DFT results

Crystal & Space group & System & Functional & Remark & Result \\
\hline
V$_{3}$Mo$_{5}$N$_{8}$ & No. 164 & - & SG4 & - & DOS near E$_{F}$ (about ±0.4 eV) 0.477 states/eV per atom \\
CsScCdBr6 & P312 & - & DFT-PBEsol & without LO-TO splitting & maximum zone-center phonon frequency (no LO-TO splitting) 253 cm^-1 \\
Ba$_{2}$MgS$_{2}$I$_{2}$ & No. 139 & - & MACE-MPA-0 (machine-learned potential) & - & B$_{0}$ 34 GPa \\
ordered In$_{0.5}$Al$_{0.5}$P$_{0.25}$Sb$_{0.75}$ & No. 6 & $\mathrm{Al_{P}}^{0}$ defect, relative to the pure elements, supercell of 32 atoms & r2SCAN+D3(BJ) & doubtful & formation energy E$_{f}$ 2.12 eV \\
TiNb2Ru3 & P-3m1 & - & DFT-r2SCAN & - & formation energy from the elements -0.42 eV per atom \\
Ca$_{2}$PdNi$_{3}$As$_{4}$ & No. 115 & $\mathrm{Pd_{Ca}}^{0}$ defect, periodic cell with 30 atoms & DFT-PBEsol & - & DOS near E$_{F}$ (about ±0.4 eV) 0.570 states/eV per atom \\
Zr2AuB2 & Cmmm & (110) surface, 9.1 Å film & optB88-vdW & - & WF 3.69 eV \\
HfTaV2S8 & P2/m & sheet, 1 layer & DFT (LDA) & - & DOS near E$_{F}$ (about ±0.2 eV) 0.597 states/eV per atom; spin polarization ratio near the Fermi energy 52.25 %; highest spin magnetic moment among all atomic sites 1.075 Bohr magnetons \\